Calculated properties

Formula & Space group & System & Method & Frequency at which the normalised accumulated lattice thermal conductivity for 100 nm crystallites reaches 50% [1/cm] & Frequency at which the normalised accumulated lattice thermal conductivity for 100 nm crystallites reaches 90% [1/cm] \\
\hline
MnOSe & Pnma, #62 & at a temperature of 300 K & r2SCAN+rVV10 & 84 & 156 \\
Ba3In2As4 & C2/c, #15 & at a temperature of 600 K & r2SCAN+rVV10 & 31 & 89 \\
HfTiO4 & P21212 & at 600 K & DFT-r2SCAN & 73 & 336 \\
ordered Mg0.5Cd0.5Se & P3m1, #156 & at a temperature of 300 K & r2SCAN+rVV10 & 56 & 103 \\
ordered ZnSe0.2S0.8 & P3m1, #156 & at a temperature of 300 K & DFT-r2SCAN & 69 & 134 \\
CsNdHgSe3 & Cmcm & at 300 K & r2SCAN+rVV10 & 35 & 91 \\
double perovskite La2CoTiO6 & - & at a temperature of 600 K & r2SCAN+U & 58 & 229 \\
RbAs & P212121, #19 & at a temperature of 300 K & r2SCAN+rVV10 & 31 & 87 \\
Mg4ZrN4 & P-1, #2 & at a temperature of 300 K & DFT-r2SCAN & 91 & 260 \\
Y2InSbO7 & Imma & at 300 K & DFT-r2SCAN & 78 & 364 \\
MgVSi2O6 & C2/c & at 600 K & r2SCAN+U & 117 & 383 \\
La2Ta3O8S2 & Pnnm & at 600 K & DFT-r2SCAN & 57 & 346 \\
Ni2PdF6 & P-31m & at 600 K & r2SCAN+U & 77 & 173 \\
half-Heusler TiNiSn & - & at a temperature of 300 K & DFT-r2SCAN & 89 & 147 \\
ordered CaSe0.25S0.75 & P2/c, #13 & at a temperature of 600 K & DFT-r2SCAN & 86 & 187 \\
Ni2MnPtO8 & P2/m, #10 & at a temperature of 300 K & r2SCAN+U & 115 & 271 \\